Simulation summary

Calculations on an O atom (bonded to 2 In and 2 Zn; to 3 In and 1 Zn without the defect; 3.34 Å from the defect) at an O vacancy (charge 0; the missing O was bonded to 4 In; nearest metals In at 1.8 Å, In at 2.0 Å, In at 2.4 Å, In at 2.7 Å and In at 3.9 Å) in amorphous In-Ga-Zn oxide (In:Ga:Zn = 10:1:1) with LAK on r2SCAN geometries (remark: such values missed their lab check; a learned potential made the glass) yield an electric quadrupole coupling constant C_Q of the O-17 nucleus of -2.46 MHz.

With HSE06 on r2SCAN geometries, we obtain for an O atom (bonded to 3 In and 1 Zn; 3.87 Å from the defect) at an O vacancy with one H 2.7 Å away (charge -1; as H on metal; the missing O was bonded to 4 In; the metals nearest to the vacant site are In at 1.9 Å, In at 2.3 Å, In at 2.6 Å, In at 2.7 Å and In at 2.8 Å) in amorphous phase of In-Ga-Zn-O with 3:1:1 cation stoichiometry (remark: such values missed their lab check; a learned potential made the glass; it may ionize in a larger cell; metals trap two of the electrons, and in HSE06 such forms are almost never as stable as charge +1) an electric quadrupole coupling constant C_Q of the O-17 nucleus of 3.95 MHz.

Calculations on an O atom (bonded to 2 In, 1 Ga and 1 Zn; to 2 In and 1 Ga without the defect; 3.84 Å from the defect) at an O vacancy (charge 0; the missing O was bonded to 1 In, 1 Ga and 2 Zn; nearest metals Ga at 1.7 Å, Zn at 2.0 Å, In at 2.4 Å, Zn at 2.5 Å and Ga at 3.2 Å) in amorphous phase of In-Ga-Zn-O with 3:2:1 cation stoichiometry with r²SCAN (remark: such values missed their lab check; a learned potential made the glass) yield an electric quadrupole coupling constant C_Q of the O-17 nucleus of -1.91 MHz and an electric field gradient asymmetry parameter of 0.84.

With r²SCAN, we obtain for an O atom (bonded to 1 In and 2 Ga; 2.85 Å from the defect) at an O vacancy holding two H (charge 0; as two H on metals; the missing O was bonded to 1 In, 1 Ga and 1 Zn; nearest metals Ga at 1.7 Å, Zn at 2.1 Å, In at 2.3 Å, Ga at 3.3 Å and Ga at 3.7 Å) in amorphous phase of In-Ga-Zn-O with 1:4:1 cation stoichiometry (remark: such values missed their lab check; a learned potential made the glass) an electric quadrupole coupling constant C_Q of the O-17 nucleus of 6.04 MHz and an electric field gradient asymmetry parameter of 0.28.

With HSE06 on r2SCAN geometries, we obtain for an O atom (bonded to 4 Zn; 3.50 Å from the defect) at an O vacancy (charge +2; the missing O was bonded to 4 Zn; nearest metals Zn at 2.1 Å, Zn at 2.6 Å, Zn at 2.7 Å, Zn at 2.8 Å and Zn at 3.4 Å) in amorphous oxide of Ga and Zn in the atomic ratio 1:5 (remark: such values missed their lab check; a learned potential made the glass) an electric quadrupole coupling constant C_Q of the O-17 nucleus of -3.20 MHz.

With HSE06 on r2SCAN geometries, we obtain for an O atom (bonded to 2 In and 2 Zn at 1.95 to 2.32 Å) in amorphous In-Zn oxide (In:Zn = 1:3) (defect-free, quenched sample 5) (remark: such values missed their lab check; a learned potential made the glass) an electric quadrupole coupling constant C_Q of the O-17 nucleus of 2.81 MHz.

Calculations on an O atom (bonded to 2 Ga and 1 Zn; 2.65 Å from the defect) at interstitial H (charge +1; as a hydroxyl; nearest metals Ga at 2.4 Å, Zn at 2.5 Å, Ga at 2.6 Å, Ga at 3.0 Å and Ga at 3.1 Å) in amorphous oxide of Ga and Zn in the atomic ratio 2:1 with LAK on r2SCAN geometries (remark: such values missed their lab check; a learned potential made the glass) yield an electric quadrupole coupling constant C_Q of the O-17 nucleus of 5.60 MHz.

Calculations on an O atom (bonded to 2 In and 1 Zn at 1.91 to 2.07 Å) in amorphous phase of In-Ga-Zn-O with 1:2:1 cation stoichiometry (quenched sample no. 6, free of defects) with r²SCAN (remark: such values missed their lab check; a learned potential made the glass) yield an electric quadrupole coupling constant C_Q of the O-17 nucleus of 4.13 MHz and an electric field gradient asymmetry parameter of 0.50.

With r²SCAN, we obtain for an O atom (bonded to 1 Ga and 3 Zn; 3.26 Å from the defect) at an O vacancy with one H 2.4 Å away (charge -1; as H on metal; the missing O was bonded to 1 Ga and 2 Zn; the metals nearest to the vacant site are Ga at 1.4 Å, Zn at 1.6 Å, Zn at 1.7 Å, Ga at 3.3 Å and Ga at 3.4 Å) in amorphous Ga-Zn oxide (Ga:Zn = 1:1) (remark: such values missed their lab check; a learned potential made the glass; metals trap two of the electrons) an electric quadrupole coupling constant C_Q of the O-17 nucleus of -2.38 MHz and an electric field gradient asymmetry parameter of 0.61.

Calculations on an O atom (bonded to 2 In, 1 Ga and 1 Zn; 3.40 Å from the defect) at an O vacancy with one H 2.0 Å away (charge -1; as H on metal; the missing O was bonded to 1 In, 1 Ga and 1 Zn; the metals nearest to the vacant site are Zn at 1.6 Å, Ga at 1.7 Å, In at 2.3 Å, Zn at 3.4 Å and In at 3.4 Å) in amorphous In-Ga-Zn oxide (In:Ga:Zn = 5:1:6) with HSE06 on r2SCAN geometries (remark: such values missed their lab check; a learned potential made the glass; it may ionize in a larger cell; metals trap two of the electrons, and in HSE06 such forms are almost never as stable as charge +1) yield an electric quadrupole coupling constant C_Q of the O-17 nucleus of 2.25 MHz.

Calculations on an O atom (bonded to 3 Ga at 1.87 to 1.94 Å) in amorphous oxide of In and Ga in the atomic ratio 1:5 (quenched sample no. 3, free of defects) with HSE06 on r2SCAN geometries (remark: such values missed their lab check; a learned potential made the glass) yield an electric quadrupole coupling constant C_Q of the O-17 nucleus of 6.67 MHz.

With HSE06 on r2SCAN geometries, we obtain for an O atom (bonded to 3 In and 1 Zn; 3.46 Å from the defect) at an O vacancy (charge +2; the missing O was bonded to 4 In; nearest metals In at 2.1 Å, In at 2.3 Å, In at 2.5 Å, In at 2.6 Å and In at 3.3 Å) in amorphous oxide of In and Zn in the atomic ratio 2:1 (remark: such values missed their lab check; a learned potential made the glass) an electric quadrupole coupling constant C_Q of the O-17 nucleus of 2.49 MHz.

Calculations on an O atom (bonded to 1 In and 2 Zn; to 1 In and 3 Zn without the defect; 3.09 Å from the defect) at an O vacancy (charge +2; the missing O was bonded to 2 In and 2 Zn; nearest metals In at 2.3 Å, In at 2.6 Å, Zn at 2.7 Å, Zn at 3.0 Å and Zn at 3.1 Å) in amorphous phase of In-Ga-Zn-O with 2:1:3 cation stoichiometry with LAK on r2SCAN geometries (remark: such values missed their lab check; a learned potential made the glass) yield an electric quadrupole coupling constant C_Q of the O-17 nucleus of 4.84 MHz.

Calculations on an O atom (bonded to 3 In and 1 Zn; to 2 In and 2 Zn without the defect; 3.73 Å from the defect) at an O vacancy (charge +2; the missing O was bonded to 1 In, 1 Ga and 1 Zn; nearest metals Ga at 1.8 Å, Zn at 2.1 Å, In at 2.4 Å, Zn at 3.3 Å and In at 3.4 Å) in amorphous In-Ga-Zn oxide (In:Ga:Zn = 5:1:3) with LAK on r2SCAN geometries (remark: such values missed their lab check; a learned potential made the glass) yield an electric quadrupole coupling constant C_Q of the O-17 nucleus of -1.77 MHz.

Calculations on an O atom (bonded to 1 In and 2 Zn; 2.83 Å from the defect) at an O vacancy holding one H (charge -1; as H on metal; the missing O was bonded to 2 In and 1 Ga; nearest metals Ga at 1.6 Å, In at 1.6 Å, In at 2.8 Å, Ga at 3.2 Å and Zn at 3.5 Å) in amorphous In-Ga-Zn oxide (In:Ga:Zn = 2:1:2) with LAK on r2SCAN geometries (remark: such values missed their lab check; a learned potential made the glass; it may ionize in a larger cell; metals trap two of the electrons, and in HSE06 such forms are almost never as stable as charge +1) yield an electric quadrupole coupling constant C_Q of the O-17 nucleus of -2.98 MHz.

With HSE06 on r2SCAN geometries, we obtain for an O atom (bonded to 2 In and 2 Ga; 3.27 Å from the defect) at an O vacancy (charge +2; the missing O was bonded to 1 In and 2 Ga; nearest metals Ga at 2.3 Å, Ga at 2.4 Å, In at 2.6 Å, Zn at 2.8 Å and Ga at 3.1 Å) in amorphous phase of In-Ga-Zn-O with 2:3:1 cation stoichiometry (remark: such values missed their lab check; a learned potential made the glass; includes a lasting rearrangement of the glass) an electric quadrupole coupling constant C_Q of the O-17 nucleus of 3.89 MHz.

With LAK on r2SCAN geometries, we obtain for an O atom (bonded to 1 In and 2 Ga; 3.18 Å from the defect) at an O vacancy (charge 0; the missing O was bonded to 1 Ga and 2 Zn; nearest metals Zn at 1.6 Å, Ga at 1.6 Å, Zn at 2.1 Å, Zn at 3.3 Å and Ga at 3.3 Å) in amorphous phase of In-Ga-Zn-O with 1:1:2 cation stoichiometry (remark: such values missed their lab check; a learned potential made the glass; includes a lasting rearrangement of the glass) an electric quadrupole coupling constant C_Q of the O-17 nucleus of 5.56 MHz.

With r²SCAN, we obtain for an O atom (bonded to 3 In at 2.08 to 2.13 Å) in amorphous phase of In-Ga-Zn-O with 4:1:1 cation stoichiometry (quenched sample no. 6, free of defects) (remark: such values missed their lab check; a learned potential made the glass) an electric quadrupole coupling constant C_Q of the O-17 nucleus of 4.81 MHz and an electric field gradient asymmetry parameter of 0.66.

Calculations on an O atom (bonded to 2 In and 1 Zn; to 3 In and 1 Zn without the defect; 3.16 Å from the defect) at interstitial H (charge -1; as H on metal; nearest metals In at 1.8 Å, Zn at 1.9 Å, In at 2.8 Å, Zn at 2.9 Å and In at 2.9 Å) in amorphous oxide of In and Zn in the atomic ratio 5:1 with HSE06 on r2SCAN geometries (remark: such values missed their lab check; a learned potential made the glass; usually not the lowest form at this charge) yield an electric quadrupole coupling constant C_Q of the O-17 nucleus of 3.74 MHz.

With r²SCAN, we obtain for an O atom (bonded to 1 Ga and 2 Zn; to 1 Ga and 3 Zn without the defect; 2.80 Å from the defect) at interstitial H (charge +1; as a hydroxyl; nearest metals Zn at 2.4 Å, Zn at 2.5 Å, Ga at 2.6 Å, Zn at 2.7 Å and Ga at 3.4 Å) in amorphous oxide of Ga and Zn in the atomic ratio 1:2 (remark: such values missed their lab check; a learned potential made the glass; includes a lasting rearrangement of the glass) an electric quadrupole coupling constant C_Q of the O-17 nucleus of -3.52 MHz and an electric field gradient asymmetry parameter of 0.86.

With HSE06 on r2SCAN geometries, we obtain for an O atom (bonded to 4 Zn at 1.92 to 2.32 Å) in amorphous phase of In-Ga-Zn-O with 1:3:6 cation stoichiometry (quenched sample no. 8, free of defects) (remark: such values missed their lab check; a learned potential made the glass) an electric quadrupole coupling constant C_Q of the O-17 nucleus of 2.44 MHz.

With HSE06 on r2SCAN geometries, we obtain for an O atom (bonded to 4 In at 2.10 to 2.39 Å) in amorphous In2O3 (defect-free, quenched sample 5) (remark: such values missed their lab check; a learned potential made the glass) an electric quadrupole coupling constant C_Q of the O-17 nucleus of 2.28 MHz.

Calculations on an O atom (bonded to 1 In and 3 Zn; 2.98 Å from the defect) at an O vacancy (charge +2; the missing O was bonded to 4 In; nearest metals In at 2.3 Å, In at 2.5 Å, In at 2.7 Å, In at 2.8 Å and Zn at 3.1 Å) in amorphous In-Zn oxide (In:Zn = 1:1) with LAK on r2SCAN geometries (remark: such values missed their lab check; a learned potential made the glass; includes a lasting rearrangement of the glass) yield an electric quadrupole coupling constant C_Q of the O-17 nucleus of -2.13 MHz.

With LAK on r2SCAN geometries, we obtain for an O atom (bonded to 1 In and 2 Ga; 2.43 Å from the defect) at interstitial H (charge -1; as a hydroxyl; nearest metals Ga at 2.4 Å, Ga at 2.7 Å, Ga at 2.7 Å, In at 2.7 Å and In at 2.8 Å) in amorphous phase of In-Ga-Zn-O with 1:3:2 cation stoichiometry (remark: such values missed their lab check; a learned potential made the glass; metals trap two of the electrons, and in HSE06 such forms are almost never as stable as charge +1) an electric quadrupole coupling constant C_Q of the O-17 nucleus of 4.24 MHz.

Calculations on an O atom (bonded to 3 Ga; 1.81 Å from the defect) at an O vacancy (charge 0; the missing O was bonded to 3 Ga; nearest metals Ga at 1.5 Å, Ga at 1.5 Å, Ga at 2.0 Å, Ga at 3.2 Å and Zn at 3.3 Å) in amorphous oxide of Ga and Zn in the atomic ratio 5:1 with HSE06 on r2SCAN geometries (remark: such values missed their lab check; a learned potential made the glass) yield an electric quadrupole coupling constant C_Q of the O-17 nucleus of -5.78 MHz.

Calculations on an O atom (bonded to 3 In and 1 Ga at 2.04 to 2.34 Å) in amorphous oxide of In and Ga in the atomic ratio 2:1 (quenched sample no. 5, free of defects) with HSE06 on r2SCAN geometries (remark: such values missed their lab check; a learned potential made the glass) yield an electric quadrupole coupling constant C_Q of the O-17 nucleus of 3.05 MHz.

With LAK on r2SCAN geometries, we obtain for an O atom (bonded to 1 In and 3 Zn; 3.45 Å from the defect) at interstitial H (charge +1; as a hydroxyl; nearest metals Zn at 2.3 Å, Zn at 2.4 Å, Zn at 2.6 Å, Zn at 2.6 Å and Zn at 2.6 Å) in amorphous oxide of In and Zn in the atomic ratio 1:2 (remark: such values missed their lab check; a learned potential made the glass) an electric quadrupole coupling constant C_Q of the O-17 nucleus of 1.51 MHz.

Calculations on an O atom (bonded to 2 In and 2 Zn; 2.79 Å from the defect) at an O vacancy holding two H (charge 0; as two H on metals; the missing O was bonded to 2 In and 2 Zn; nearest metals In at 2.0 Å, Zn at 2.0 Å, Zn at 2.2 Å, In at 2.7 Å and Ga at 3.3 Å) in InGaZnO4 quenched into the amorphous state at 3 K ps⁻¹ with HSE06 on r2SCAN geometries (remark: such values missed their lab check; a learned potential made the glass) yield an electric quadrupole coupling constant C_Q of the O-17 nucleus of 2.46 MHz.

With HSE06 on r2SCAN geometries, we obtain for an O atom (bonded to 1 In and 3 Ga at 1.87 to 2.31 Å) in amorphous In-Ga oxide (In:Ga = 1:2) (defect-free, quenched sample 3) (remark: such values missed their lab check; a learned potential made the glass) an electric quadrupole coupling constant C_Q of the O-17 nucleus of -3.24 MHz.

With LAK on r2SCAN geometries, we obtain for an O atom (bonded to 3 Ga; 1.85 Å from the defect) at an O vacancy (charge +2; the missing O was bonded to 3 Ga; nearest metals Ga at 1.6 Å, Ga at 2.5 Å, Ga at 2.7 Å, Ga at 3.2 Å and Ga at 3.3 Å) in amorphous Ga2O3 (remark: such values missed their lab check; a learned potential made the glass) an electric quadrupole coupling constant C_Q of the O-17 nucleus of 7.42 MHz.

Calculations on an O atom (bonded to 3 In at 2.10 to 2.12 Å) in amorphous oxide of In and Ga in the atomic ratio 1:1 (quenched sample no. 5, free of defects) with HSE06 on r2SCAN geometries (remark: such values missed their lab check; a learned potential made the glass) yield an electric quadrupole coupling constant C_Q of the O-17 nucleus of 4.87 MHz.

With r²SCAN, we obtain for an O atom (bonded to 2 In and 1 Ga; 2.87 Å from the defect) at interstitial H (charge +1; as a hydroxyl; nearest metals In at 2.4 Å, In at 2.6 Å, Ga at 2.8 Å, In at 2.8 Å and In at 3.0 Å) in amorphous oxide of In and Ga in the atomic ratio 3:1 (remark: such values missed their lab check; a learned potential made the glass; includes a lasting rearrangement of the glass) an electric quadrupole coupling constant C_Q of the O-17 nucleus of -2.84 MHz and an electric field gradient asymmetry parameter of 0.74.